Formula & Space group & Theory & Mn 3d PDOS per atom integrated over occupied states & Occupied Mn 3d band center relative to the valence band maximum [eV] & O 2p PDOS per atom integrated over occupied states & Occupied O 2p band center relative to the valence band maximum [eV] \\
\hline
SrMnO3 & Pm-3m & r2SCAN+U & 4.8 & -4.38 & 5.1 & -2.49 \\